hexagonal InGaS2 (P6_3mc), neutral point defect V_Ga, cell size N_atoms = 32
functional: r²SCAN
remark: doubtful: the moment doesn't fit the electron count, so bands are partly filled on this k-mesh
total spin moment m_s of the cell: 0.600 μ_B
maximum site-projected spin moment: 0.060 μ_B

orthorhombic CoCu6Al (Pmmm), point defect Ni_Co, 1/4 substitution
functional: r²SCAN
unit cell dimension a: 3.621 Å
unit-cell edge length b: 3.635 Å
cell parameter along the c axis: 7.120 Å
average distance from the dopant site to its 12 nearest neighbors: 2.526 Å
relative change in mean atomic volume: -0.382 %

triclinic BaVSn2F8 (P-1), (0 1 0) slab, 11.0 Å slab
functional: GGA-PBEsol
magnetic moment per atom: 0.25 μB per atom

SnZnS2, point defect In_Zn in a sheet, 1/8 substitution
functional: HSE12
remark: doubtful
VBM depth below vacuum: 5.36 eV

Ce2S3 (Pnma), (001) surface, 7.6 Å film
functional: GGA-PBEsol
mean nearest-neighbour (NN) spacing: 2.744 Å
slab thickness d between the centres of the outermost atoms: 7.011 Å
separation of the closest pair of atoms: 2.714 Å

YI3 (R-3)
functional: HSE12s
calculated minimum direct band gap: 4.076 eV

monoclinic HfSnS4 (C2/m), point defect Sb_Sn, 1/6 substitution
functional: HSE06+D3(BJ)
remark: doubtful: it includes the strain energy of another functional's geometry
substitution energy E_sub: 0.92 eV

wurtzite MgTe, point defect Se_Mg, 1/18 substitution
functional: HSE
calculated largest energy gap near the Fermi level: 1.955 eV
calculated energy separation between the highest filled and lowest empty states: 1.955 eV
experimental value: undoped MgTe (β, wurtzite, P63mc): band gap = 3.49 eV (direct)